{"formula": "K4HgCdTe2", "sg": "R-3m", "xc": "G0W0@r²SCAN (with r²SCAN's spin-orbit coupling added)", "theoretical minimum direct band gap (G0W0+SOC) [eV]": 2.48, "theoretical minimum direct gap minus fundamental gap from G0W0 with spin-orbit coupling [eV]": 0.00}
{"formula": "tetragonal La2Y2O4TeF2", "sg": "I4/mmm", "xc": "G0W0@r²SCAN (with r²SCAN's spin-orbit coupling added)", "theoretical minimum direct band gap (G0W0+SOC) [eV]": 3.54, "theoretical minimum direct gap minus fundamental gap from G0W0 with spin-orbit coupling [eV]": 0.07}
{"formula": "Mg2BeAsBrCl2", "sg": "P-3m1", "xc": "G0W0@r²SCAN (with r²SCAN's spin-orbit coupling added)", "theoretical minimum direct band gap (G0W0+SOC) [eV]": 3.25, "theoretical minimum direct gap minus fundamental gap from G0W0 with spin-orbit coupling [eV]": 0.46}
{"formula": "NaLiBi2Se4", "sg": "R-3m", "xc": "G0W0@r²SCAN (with r²SCAN's spin-orbit coupling added)", "theoretical minimum direct band gap (G0W0+SOC) [eV]": 1.21, "theoretical minimum direct gap minus fundamental gap from G0W0 with spin-orbit coupling [eV]": 0.02}
{"formula": "In5O5(OH)Cl4", "sg": "P21/m", "xc": "G0W0@r²SCAN (with r²SCAN's spin-orbit coupling added)", "theoretical minimum direct band gap (G0W0+SOC) [eV]": 4.55, "theoretical minimum direct gap minus fundamental gap from G0W0 with spin-orbit coupling [eV]": 0.27}
{"formula": "MgTe", "sg": "P-3m1", "xc": "G0W0@r²SCAN (with r²SCAN's spin-orbit coupling added)", "theoretical minimum direct band gap (G0W0+SOC) [eV]": 3.46, "theoretical minimum direct gap minus fundamental gap from G0W0 with spin-orbit coupling [eV]": 0.00}
{"formula": "rhombohedral CaCdS2", "sg": "R-3m", "xc": "G0W0@r²SCAN (with r²SCAN's spin-orbit coupling added)", "theoretical minimum direct band gap (G0W0+SOC) [eV]": 4.04, "theoretical minimum direct gap minus fundamental gap from G0W0 with spin-orbit coupling [eV]": 0.23}
{"formula": "scheelite HfGeO4", "xc": "G0W0@r²SCAN (with r²SCAN's spin-orbit coupling added)", "theoretical minimum direct band gap (G0W0+SOC) [eV]": 7.03, "theoretical minimum direct gap minus fundamental gap from G0W0 with spin-orbit coupling [eV]": 0.14}
{"formula": "monoclinic PbCrO4", "sg": "P21/c", "xc": "G0W0@r²SCAN (with r²SCAN's spin-orbit coupling added)", "theoretical minimum direct band gap (G0W0+SOC) [eV]": 3.47, "theoretical minimum direct gap minus fundamental gap from G0W0 with spin-orbit coupling [eV]": 0.06}
{"formula": "bismuthinite (Bi2S3)", "sg": "Pnma", "xc": "G0W0@r²SCAN (with r²SCAN's spin-orbit coupling added)", "theoretical minimum direct band gap (G0W0+SOC) [eV]": 1.52, "theoretical minimum direct gap minus fundamental gap from G0W0 with spin-orbit coupling [eV]": 0.03}
{"formula": "tetragonal AlN", "sg": "P4/nmm", "xc": "G0W0@r²SCAN", "theoretical minimum direct band gap (G0W0+SOC) [eV]": 5.91, "theoretical minimum direct gap minus fundamental gap from G0W0 with spin-orbit coupling [eV]": 0.77}
{"formula": "tetragonal HgBeTe2", "sg": "P42/m", "xc": "G0W0@r²SCAN (with r²SCAN's spin-orbit coupling added)", "theoretical minimum direct band gap (G0W0+SOC) [eV]": 2.37, "theoretical minimum direct gap minus fundamental gap from G0W0 with spin-orbit coupling [eV]": 0.00}